We ran TM on Sc6In4GaSn [#139] and found that its computed band gap is 0.00 eV.

We ran GGA-PBEsol on CaAg3Si2 [P6/mmm] (on the lattice of CaAg3Ga2) and found that its average nearest-neighbor distance is 2.768 Å and its average of the 6 shortest interatomic distances from the Si site is 2.673 Å.

We ran HSE on PbIrF6 [R-3] and found that its highest spin moment of any atom is 0.635 Bohr magnetons.

When Mg2WRh3 [#123] is calculated with r²SCAN, the cell volume per atom is 14.6 Å³/atom.